{"formula": "a Ge vacancy near the interface of SiO2 on Si0.5Ge0.5(001) strained to Si", "case": "4.9 Å into the Si0.5Ge0.5 from interface 2, at a site bonded to 2 Ge + 2 Si", "xc": "DFT-HSE06", "remark": "one site in one model; one charge is only metastable; not converged with the cell's size; this method missed its lab check", "vertical charge transition level above the Si0.5Ge0.5 VBM (charge +1 → 0) [eV]": -0.08, "E_relax after vertical transition (+1 → 0) [eV]": 0.16, "configuration coordinate displacement ΔQ for the +1/0 transition [amu^½ Å]": 8.5}